DFT results

Q: What does r2SCAN+rVV10 give for Te3S in P3_121 (temperature: 300)?
A: The κph ∥ c (300 K, BTE, r2SCAN) is 1.63 W m-1 K-1.

Task: estimate the r2SCAN result for ZnHgSe2 in Pna2_1 (temperature: 300).
Answer: κph ∥ c (300 K, BTE, r2SCAN) 0.79 W m-1 K-1

Task: estimate the r2SCAN result for Li3Zr3TiNi4In3Pb in Cm (temperature: 300).
Answer: κph ∥ c (300 K, BTE, r2SCAN) 4.58 W m-1 K-1

Q: What does r2SCAN give for AgCuMgGeTe4 in I-4 (temperature: 300)?
A: The κph ∥ c (300 K, BTE, r2SCAN) is 2.29 W m-1 K-1.

Q: What does r2SCAN give for Al2MgSiAs4 in I-42m (temperature: 300)?
A: The κph ∥ c (300 K, BTE, r2SCAN) is 37.19 W m-1 K-1.

Q: What does r2SCAN+rVV10 give for Cd2SbAs in Pca2_1 (temperature: 300)?
A: The κph ∥ c (300 K, BTE, r2SCAN) is 1.11 W m-1 K-1.

Q: What does r2SCAN+rVV10 give for HgIn2Te4 in P-42m (temperature: 300)?
A: The κph ∥ c (300 K, BTE, r2SCAN) is 1.42 W m-1 K-1.

Task: estimate the r2SCAN+rVV10 result for Sn3Co4LaSb9 in R3 (temperature: 300).
Answer: κph ∥ c (300 K, BTE, r2SCAN) 4.13 W m-1 K-1

Q: What does r2SCAN+rVV10 give for K3InP2 in Ibam (temperature: 300)?
A: The κph ∥ c (300 K, BTE, r2SCAN) is 1.31 W m-1 K-1.

Task: estimate the r2SCAN result for zinc metaborate in I-4 (temperature: 300).
Answer: κph ∥ c (300 K, BTE, r2SCAN) 28.87 W m-1 K-1

Task: estimate the r2SCAN result for calcite-type aluminium orthoborate (temperature: 300).
Answer: κph ∥ c (300 K, BTE, r2SCAN) 42.60 W m-1 K-1

Task: estimate the r2SCAN result for GaCsGe28P4 in F-43m (temperature: 300).
Answer: κph ∥ c (300 K, BTE, r2SCAN) 6.11 W m-1 K-1

Q: What does r2SCAN give for GaGe6As in I-42m (temperature: 300)?
A: The κph ∥ c (300 K, BTE, r2SCAN) is 33.33 W m-1 K-1 and the r2SCAN isotope effect P = (κ_pure − κ_nat)/κ_nat on the lattice thermal conductivity at 300 K is 8.0 %.

Q: What does r2SCAN+rVV10 give for Sn2TeSe in P2_1/c (temperature: 300)?
A: The κph ∥ c (300 K, BTE, r2SCAN) is 1.18 W m-1 K-1.

Q: What does r2SCAN give for SnZrO4 in Cmmm (temperature: 300)?
A: The κph ∥ c (300 K, BTE, r2SCAN) is 39.33 W m-1 K-1.

Q: What does r2SCAN+rVV10 give for K3InSb2 in Ibam (temperature: 300)?
A: The κph ∥ c (300 K, BTE, r2SCAN) is 0.73 W m-1 K-1.

Task: estimate the r2SCAN result for zinc tin nitride in Pmc2_1 (temperature: 300, grain: 20).
Answer: κph ∥ c (300 K, BTE, r2SCAN) 51.83 W m-1 K-1

Q: What does r2SCAN give for Pa7LaO19 in R3m (temperature: 300)?
A: The κph ∥ c (300 K, BTE, r2SCAN) is 3.24 W m-1 K-1.

Task: estimate the r2SCAN+rVV10 result for BiInGe2Te6 in R3 (temperature: 300).
Answer: κph ∥ c (300 K, BTE, r2SCAN) 0.62 W m-1 K-1

Task: estimate the r2SCAN result for KAuAl2Te4 in I41/acd (temperature: 300).
Answer: κph ∥ c (300 K, BTE, r2SCAN) 0.38 W m-1 K-1

Task: estimate the r2SCAN result for ZrGe2O6 in P-31m (temperature: 300).
Answer: κph ∥ c (300 K, BTE, r2SCAN) 15.90 W m-1 K-1

Task: estimate the r2SCAN result for phosphoryl nitride in Cc (temperature: 300).
Answer: κph ∥ c (300 K, BTE, r2SCAN) 54.72 W m-1 K-1

Q: What does r2SCAN give for CuAuAl2Te4 in I-4 (temperature: 300)?
A: The κph ∥ c (300 K, BTE, r2SCAN) is 1.00 W m-1 K-1.

Q: What does r2SCAN give for AlZnAsS in R3m (temperature: 300)?
A: The κph ∥ c (300 K, BTE, r2SCAN) is 17.17 W m-1 K-1.

Task: estimate the r2SCAN+rVV10 result for MgGeN2 in I-42d (temperature: 300).
Answer: κph ∥ c (300 K, BTE, r2SCAN) 72.44 W m-1 K-1

Task: estimate the r2SCAN result for yttrium molybdate in C2/c (temperature: 300).
Answer: κph ∥ c (300 K, BTE, r2SCAN) 1.22 W m-1 K-1

Task: estimate the r2SCAN result for Cu2AgPSe4 in Pmn2_1 (temperature: 300).
Answer: κph ∥ c (300 K, BTE, r2SCAN) 0.88 W m-1 K-1

Q: What does r2SCAN give for ZnMg3O4 in Pm-3m (temperature: 300, grain: 20)?
A: The κph ∥ c (300 K, BTE, r2SCAN) is 23.26 W m-1 K-1.

Q: What does r2SCAN+rVV10 give for WMoS4 in P-3m1 (temperature: 300)?
A: The κph ∥ c (300 K, BTE, r2SCAN) is 1.01 W m-1 K-1.

Task: estimate the r2SCAN+rVV10 result for BeMg3Se4 in I-42m (temperature: 300).
Answer: κph ∥ c (300 K, BTE, r2SCAN) 16.52 W m-1 K-1 and isotope effect P = κ_pure/κ_nat − 1 on the lattice thermal conductivity at 300 K in vdW-corrected r2SCAN 8.7 %

Task: estimate the r2SCAN result for Li6C3Cl2 in P2_1/c (temperature: 300).
Answer: κph ∥ c (300 K, BTE, r2SCAN) 2.07 W m-1 K-1

Task: estimate the r2SCAN+rVV10 result for CdTl2SiTe4 in I-42m (temperature: 300).
Answer: κph ∥ c (300 K, BTE, r2SCAN) 0.66 W m-1 K-1